Simulation summary

r2SCAN, of the electrons alone, at long wavelengths predicts that TiBaN₂ (P4/nmm) has a Δn of 0.247 and an index of refraction (n) of 2.770. r2SCAN, of the electrons alone, at long wavelengths gives YRa₂SbO₆ (Fm3̄m) a Δn of 0.000 and an index of refraction (n) of 2.010. r2SCAN, of the electrons alone, at long wavelengths gives AlLiNa₂F₆ (Pna2₁) a Δn of 0.004 and an index of refraction (n) of 1.355. r2SCAN, of the electrons alone, at long wavelengths gives scandium vanadate (P2/c) a Δn of 0.192 and an index of refraction (n) of 2.462. r2SCAN, of the electrons alone, at long wavelengths gives CsNaTiSe3 (Cmcm) a Δn of 0.563 and an index of refraction (n) of 2.347. r2SCAN, of the electrons alone, at long wavelengths gives ZnLiKSe₂ (I4̄m2) a Δn of 0.168. r2SCAN, of the electrons alone, at long wavelengths gives SnInCo₃S₂ (R3̄m) a Δn of 1.812 and an index of refraction (n) of 5.507. HSE06, of the electrons alone, at long wavelengths predicts that BaPb2F6 (Immm) has a Δn of 0.005 and an index of refraction (n) of 1.649. r2SCAN, of the electrons alone, at long wavelengths gives KNa3Cl4 (Pm-3m) a Δn of 0.000 and an index of refraction (n) of 1.543. HSE06, of the electrons alone, at long wavelengths gives MoTiBi₂O₈ (C2) a Δn of 0.207 and an index of refraction (n) of 2.403. r2SCAN, of the electrons alone predicts that NbRhO₄ (I4₁md) has a Δn of 0.034 and an index of refraction (n) of 2.941. r2SCAN, of the electrons alone, at long wavelengths predicts that AuNa₃S₂ (R3̄c) has a Δn of 0.396 and an index of refraction (n) of 2.010. r2SCAN, of the electrons alone, at long wavelengths predicts that MgCsSb (P6₃/mmc) has a Δn of 0.492 and an index of refraction (n) of 2.559. r2SCAN, of the electrons alone, at long wavelengths gives PdCs₂P₂ (Cmcm) a Δn of 0.781 and an index of refraction (n) of 2.584. r2SCAN, of the electrons alone, at long wavelengths predicts that BiPb₂TlTe₄ (C2/m) has a Δn of 0.302 and an index of refraction (n) of 4.859. r2SCAN, of the electrons alone, at long wavelengths predicts that thallium(III) selenide (C2/c) has a Δn of 0.788 and an index of refraction (n) of 3.714. r2SCAN, of the electrons alone, at long wavelengths gives HgZn2S3 (P61) a Δn of 0.013 and an index of refraction (n) of 2.501. r2SCAN, of the electrons alone, at long wavelengths gives SnCaF₆ (Fm3̄m) a Δn of 0.000 and an index of refraction (n) of 1.357. r2SCAN, of the electrons alone gives ScTlTe₂ (R3̄m) a Δn of 0.116 and an index of refraction (n) of 3.323. r2SCAN, of the electrons alone, at long wavelengths gives K4OBr2 (I4/mmm) a Δn of 0.015 and an index of refraction (n) of 1.600. HSE06, of the electrons alone, at long wavelengths predicts that Hf₃O₄F₄ (Cmmm) has a Δn of 0.229 and an index of refraction (n) of 1.753. r2SCAN, of the electrons alone, at long wavelengths predicts that NiHgS₂ (P2₁/c) has a Δn of 0.363 and an index of refraction (n) of 3.760. r2SCAN, of the electrons alone, at long wavelengths gives LiSb₅S₈ (P1̄) a Δn of 0.682 and an index of refraction (n) of 3.103. r2SCAN, of the electrons alone, at long wavelengths predicts that NbNaB₂O₆ (Cc) has a Δn of 0.116 and an index of refraction (n) of 1.798.